Calculations on a two-dimensional crystal of AgAuCl4 with DFT-HSE06 yield a VBM depth below vacuum of 7.74 eV.

Calculations on the (11-20) surface of hexagonal PbSe in P6_3/mmc (8.4-Å-thick slab) with DFT-HSE06 yield a VBM depth below vacuum of 4.81 eV.

With DFT-r2SCAN, we obtain for a two-dimensional crystal of AuPS2 (remark: doubtful) a VBM depth below vacuum of 5.04 eV.

With DFT-r2SCAN, we obtain for a two-dimensional crystal of monoclinic Hf2Zr3Se7Te3 in Cm (1 ML) a VBM depth below vacuum of 5.17 eV.